crystal; space group; theory; compression modulus [GPa]
rhombohedral InLuTe₂; No. 160; PET-OMAD-S (machine-learned potential); 29
tetragonal Al₄Ir₆VTa; No. 139; DFT (PBEsol); 265